First-principles data

Compound  System  Method  Remark  Result
amorphous 1:2:1 indium-gallium-zinc oxide  O atom (bonded to 1 In, 1 Ga and 1 Zn; 3.40 Å from the defect) at an O vacancy (charge +2; the missing O was bonded to 2 In and 1 Ga; nearest metals In at 2.4 Å, Ga at 2.6 Å, Ga at 2.8 Å, In at 3.0 Å and Ga at 3.2 Å)  LAK on r²SCAN geometries  such values missed their lab check; a learned potential made the glass  ¹⁷O NMR quadrupolar coupling parameter C_Q 5.24 MHz
hydroxylated α-Al$_{2}$O$_{3}$(0001) slab carrying 15.3 bridging OH groups per square nanometer of surface  C atom (in C8H10O2Ru; bonded to 3 H and C; one of 2 alike) of the adsorbed product of the step Ru(dmbd)(CO)3 → Ru(dmbd)(CO)2* + CO (dmbd = 2,3-dimethylbutadiene), coverage 0.73 per nm²  HSE06 ΔSCF on r²SCAN+rVV10 geometries  not checked against measurements; the product may have lower forms  core-level C 1s binding-energy shift (relative to C bonded to 3 H and C in gaseous Ru(dmbd)(CO)3) -1.05 eV